Simulation summary

Calculations on Sn9Si7 in P3m1 (at 2 GPa) with SCAN yield a calculated bandgap energy of 0.0 eV.
Calculations on V6ZrHfGe4 in Amm2 (-2.4% biaxial strain in the (001) plane) with PBEsol yield a strain energy of 16.93 meV atom⁻¹ and an average in-plane stress (σ_xx + σ_yy)/2 (tensile > 0) of -7.458 GPa.